Simulation summary

bare Pt(111) slab, C atom (bonded to 3 H and Si; one of 2 alike) of intact adsorbed SiMe2(NMe2)2, at a coverage of 0.94/nm² by r2SCAN+rVV10 → shortest bond length C-H 1.09 Å, longest bond length C-H 1.10 Å, bond length C-Si 1.85 Å, height above the adsorbate-free surface's top heavy atom 3.3 Å
4H-SiC(0001), with one OH on each top Si atom, C atom (bonded to 3 H and N; one of 8 alike) of intact adsorbed Zr(NMe2)4, coverage 1.02 per nm² by r2SCAN+rVV10 (remark: an idealized termination; at best metastable, as a reacted form is lower) → shortest bond length C-H 1.09 Å, longest bond length C-H 1.10 Å, bond length C-N 1.45 Å, height above the adsorbate-free surface's top heavy atom 2.7 Å
(101) surface of α-cristobalite SiO2 with a single-silanol density of 4.9 nm⁻², C atom (in a molecule with no bond to the surface; bonded to 3 H and N; one of 8 alike) of intact adsorbed Zr(NMe2)4, at a coverage of 0.61/nm² by r2SCAN+rVV10 (remark: at best metastable, as a reacted form is lower) → shortest bond length C-H 1.09 Å, longest bond length C-H 1.10 Å, bond length C-N 1.45 Å, height above the adsorbate-free surface's top heavy atom 1.9 Å
bare β-Si3N4(0001), C atom (bonded to 3 H and C; 1.9 Å above the adsorbate-free surface's top heavy atom) of intact adsorbed Si(OEt)4, coverage 0.67 per nm² by r2SCAN+rVV10 (remark: the surface is metastable, as it has a lower form; partly dissociated, with a bond stretched by over 18%) → shortest bond length C-H 1.09 Å, longest bond length C-H 1.12 Å, bond length C-C 1.51 Å
bare Rh(111), C atom (in C8H13Pt; bonded to 3 H and Pt; C-Pt 2.02 Å) of the adsorbed product of the step Pt(MeCp)Me3 → Pt(MeCp)Me2* + Me*, coverage 1.01 per nm² by r2SCAN+rVV10 (remark: the product may have lower forms) → shortest bond length C-H 1.09 Å, longest bond length C-H 1.14 Å, height above the adsorbate-free surface's top heavy atom 2.8 Å
monoclinic ZrO2(-111) hydroxylated to 4.5 bridged OH groups/nm², C atom (bonded to 3 H and N; C-N 1.47 Å; one of 3 alike) of intact adsorbed Zr(NEtMe)4, at a coverage of 0.75/nm² by r2SCAN+rVV10 (remark: a bond of the surface opens) → shortest bond length C-H 1.09 Å, longest bond length C-H 1.10 Å, height above the adsorbate-free surface's top heavy atom 1.4 Å
bare Cu(111), C atom (in CH3N; bonded to 3 H and N) of the adsorbed product of the step NMe2* → NMe* + CH3* (earlier: NMe2 is adsorbed alone), coverage 1.14 per nm² by r2SCAN+rVV10 (remark: the product may have lower forms) → shortest bond length C-H 1.09 Å, longest bond length C-H 1.10 Å, bond length C-N 1.45 Å, height above the adsorbate-free surface's top heavy atom 2.7 Å
AlN(0001) with 3/4 ML of F (1 ML = one per top-layer Al atom), C atom (bonded to 3 H and N; C-N 1.50 Å) of intact adsorbed HNMe2, at a coverage of 1.00/nm² by r2SCAN+rVV10 (remark: the slab has an unscreened polarization field; a bond of the surface opens) → shortest bond length C-H 1.08 Å, longest bond length C-H 1.09 Å, height above the adsorbate-free surface's top heavy atom 1.3 Å